Computed values

At the rVV10 level, PdRhLaP2 (100) in P4/nmm, no. 129 (slab thickness = 4.2 Å) shows a density of states within about 0.2 eV of the Fermi energy of 0.879 states/eV per atom.
According to SevenNet-0 (machine-learned potential), a substitutional Li impurity at the Co site (LiCo) in AlCo2Si2 in P-3m1, no. 164 (1/12 substitution) has a ΔE_sub of 1.35 eV.
According to MACE-MPA-0 (machine-learned potential), Nb3WRh4Ni8 in I4/mmm has a V/N of 13.2 Å³/atom.
At the r2SCAN level, Al5NAs4 in Cm, no. 8 shows a calculated max. energy gap near E_F of 1.036 eV and a calculated electronic gap between occupied and empty levels of 1.036 eV.
According to PBEsol, Al2Ga3P4Sb in Cm, no. 8 has an enthalpy of formation of -0.38 eV atom⁻¹.
At the r2SCAN level, a neutral Ti-on-W antisite in W2TiMoTe8 in P-6m2 (36-atom cell) shows a density of states within about 0.4 eV of the Fermi energy of 0.362 states/eV per atom.
According to PBEsol, ellisite (Tl3AsS3) (remark: doubtful) has an average ε_∞ of 11.37 and an orientationally averaged refractive index in the long-wavelength limit of 3.372.
At the rev-vdW-DF2 level, Al3NiTe4Br4 in P1 shows a V/N of 27.4 Å³/atom.
According to r2SCAN+rVV10, NiRb2Br5 (100) in I4mm, no. 107 (slab thickness = 18.6 Å) has a magnetic moment per atom of 0.12 μ_B/atom.
At the HSE06 level, NiPd (11-20) in P3m1, no. 156 (slab thickness = 5.3 Å) shows an electron work function of 4.62 eV.
According to PBEsol, NiPdFe2 (100) in I4/mmm, no. 139 (slab thickness = 9.0 Å) has a density of states within about 0.2 eV of the Fermi energy of 0.832 states/eV per atom, a spin polarization near the Fermi level of -63.49 % and a maximum local spin moment of 3.039 μB.
At the r2SCAN level, Zn5STe4 (100) in Imm2, no. 44 (slab thickness = 6.3 Å) shows a conduction band minimum below the vacuum level of 3.54 eV.
At the N12 level, CaSr4Te5 (110) in I4/mmm, no. 139 (slab thickness = 6.6 Å) shows a conduction band minimum below the vacuum level of 2.33 eV.
At the MACE-MPA-0 (machine-learned potential) level, Pd4Pt (110) in I4/m, no. 87 (slab thickness = 8.7 Å) shows a surface formation energy of 1.76 J/m^2.
At the r2SCAN level, Tl2GeF6 in Fm-3m, no. 225 shows an average electron effective mass of 0.57 m_0.
According to vdW-DF-C09, the (10-10) surface of AuZn5 in P-62m (16.5 Å film) has a density of states within about 0.2 eV of the Fermi energy of 0.202 states/eV per atom.